First-principles data

Q: What does HSE06 on r²SCAN+rVV10 geometries give for wurtzite-type ZnS with calcium substituted on 25% of the cation sites (stress-free, one quasi-random Zn36Ca12S48 cell, lowest unconstrained path found for polarization reversal in 48 formula units)?
A: The calculated band gap (at the transition state) is 3.24 eV.